- ordered In$_{0.75}$Al$_{0.25}$As in P-43m, Sr$_{Al}$ defect, ordered alloy: r2SCAN+rVV10 minimum Sr–As interatomic distance in charge state 0 2.91 Å, Δr(Sr) from the lattice site, q = 0 0.62 Å, minimum Sr–As interatomic distance in charge state -1 2.91 Å, Δr(Sr) from the lattice site, q = -1 0.45 Å